| crystal | symmetry | case | functional | remark | d<sub>min</sub>(Mg–F), q = 0 [Å] |
|---|---|---|---|---|---|
| alpha-AlF3 | R-3c | interstitial Mg | r2SCAN | the guest may have taken a host atom's site | 1.87 |